Simulation summary

According to r2SCAN+SOC, a neutral Ir-on-Cu antisite in Ti2Ir2NiCuGa2 in P-4m2 (32-atom cell) has a N(E) within ~0.4 eV of E_F of 0.575 states/eV per atom.